Calculated properties

RPBE on r2SCAN geometries run on substitutional V on the Ru site in amorphous Ru72B28, mean value over the sites sampled (remark: not checked against measurements; a learned potential made the glass; sites were chosen for an easy hop of the host's atom) finished: binding energy to a neighboring Ru vacancy (positive = attractive) = -0.04 eV, migration barrier into a neighboring Ru vacancy = 0.56 eV
r2SCAN run on substitutional La on the Ru site in amorphous Ru50Zr50, mean value over the sites sampled (remark: not checked against measurements; a learned potential made the glass; some hops differ from the host atom's; only 2 sites gave a value; sites were chosen for an easy hop of the host's atom) finished: binding energy to a neighboring Ru vacancy (positive = attractive) = 0.52 eV
RPBE on r2SCAN geometries run on substitutional Ge on the Ru site in amorphous Ru37Ta37N26, mean value over the sites sampled (remark: not checked against measurements; a learned potential made the glass; some hops differ from the host atom's; only 1 site gave a value; sites were chosen for an easy hop of the host's atom) finished: binding energy to a neighboring Ru vacancy (positive = attractive) = -0.12 eV
r2SCAN run on substitutional In on the Ru site in amorphous Ru70Ta30, mean value over the sites sampled (remark: not checked against measurements; a learned potential made the glass; only 2 sites gave a value; sites were chosen for an easy hop of the host's atom) finished: binding energy to a neighboring Ru vacancy (positive = attractive) = 0.67 eV, migration barrier into a neighboring Ru vacancy = 0.19 eV